Computed values

Formula, Symmetry, Functional, Density of states within about 0.2 eV of the Fermi level [states/eV per atom]
Ti6MoFe, "I4/mmm, No. 139", rMS-RPBEl, 1.242